First-principles data

amorphous-phase InGaZnO4, H atom (of a hydroxyl; nearest O at 1.055 and 1.41 Å; its O has Ga at 1.84 Å (which has 4 O), In at 2.13 Å (5 O)) at an O vacancy holding two H (charge +2; as one H on metal and a hydroxyl; the missing O was bonded to 3 In; nearest metals In at 2.0 Å, In at 2.1 Å, In at 2.3 Å, Zn at 3.1 Å and In at 3.2 Å)
functional: r²SCAN
remark: such values missed their lab check, which had only other elements; a learned potential made the glass
²H quadrupole coupling C_Q (eQV_zz/h): 0.102 MHz
η (EFG): 0.20